Calculated properties

Compound & Space group & Case & Functional & Remark & Result \\
\hline
CuMg2(PO4)2 (001) & P-1, triclinic & top layer O, then O and Mg & DFT (r2SCAN) & - & tensile surface stress averaged over directions 0.5 N/m \\
alpha-La2W2O9 & - & F-for-O substitution (F_O), 2i site at (0.23, 0.82, 0.09), under the growth conditions most favorable for the defect & r2SCAN with HSE06 band edges & further charges may be stable & formation energy with Fermi level at valence band top (charge +1) -2.93 eV; formation energy with Fermi level at valence band top (charge 0) 0.65 eV \\
NdIrIn2 (001) & Cmcm, orthorhombic & top layer In, then NdIr & DFT (r2SCAN) & - & work function 3.95 eV \\
Sr$_{6}$Y$_{2}$Al$_{4}$O$_{15}$ & C2, monoclinic & Mn-on-Y substitution & hybrid DFT (HSE06) & - & transition level above valence band (+1/0) 1.11 eV; transition level below conduction band (+1/0) 4.62 eV; transition level above valence band (0/-1) 2.45 eV; transition level below conduction band (0/-1) 3.27 eV \\
Na2CO3 (101) & C2/m, monoclinic & top layer NaCO2, then O, from the bulk band edges & DFT (r2SCAN) & - & electron affinity 0.11 eV \\
Cu3Si (114) & I4/mmm, tetragonal & top layer Cu3Si, then Cu3Si & DFT (r2SCAN) & - & outer atoms move out from slab middle (Si) 0.05 Å; outer atoms move out from slab middle (Cu) 0.00 Å \\
Cu2Al2Se3S (20-1) & C2, monoclinic & top layer Cu, then S, from the bulk band edges & hybrid DFT (HSE06) & - & ionization potential 5.92 eV \\
3C-SiC & - & Cl diffusing interstitially, charge state +1 & hybrid DFT (HSE06) & this method missed its lab check & migration barrier (in all three dimensions) 1.77 eV \\
CsCdAuS2 (241) & Cmme, orthorhombic & top layer S, then Cs & r2SCAN+rVV10 & - & surface energy 0.46 J/m² \\
Ti6Al2N (10-10) & P-3m1, trigonal & top layer TiAl, then 2 Ti & DFT (r2SCAN) & - & work function 4.25 eV \\
ordered Cd0.5Zn0.5Te & P3m1, trigonal & H in an interstitial position (H_i) & DD-RSH-CAM & - & transition level above valence band (+1/-1) 1.23 eV; transition level below conduction band (+1/-1) 0.91 eV \\
2H-AgCoO2 & P63/mmc & Ni on Co's site, in the growth that favours it most & r2SCAN with HSE06 band edges & - & formation energy with Fermi level in mid gap 0.29 eV \\
CuNb$_{3}$O$_{8}$ & P2$_{1}$/c, monoclinic & Dy-on-Cu substitution & r2SCAN with HSE06 band edges & further charges may be stable & emission width at 300 K (hole capture at charge +1) 0.39 eV \\
MgGa2O4 & P4122 & interstitial O, in the growth that favours it most & r2SCAN with HSE06 band edges & further charges may be stable & formation energy with Fermi level in mid gap 3.80 eV \\
CuP2Se & Pbca, orthorhombic & P vacancy (V_P), on the 8c site with fractional coordinates (0.2, 0.52, 1.0) & r2SCAN+rVV10 with HSE06 band edges & further charges may be stable & unpaired electrons (charge 0) 1; unpaired electrons (charge -1) 0.00; unpaired electrons (charge -2) 1 \\
Cd4OS3 (010) & Pmn21, orthorhombic & top layer Cd2S2, then CdO & DFT (r2SCAN) & - & computed gap at face 0.82 eV \\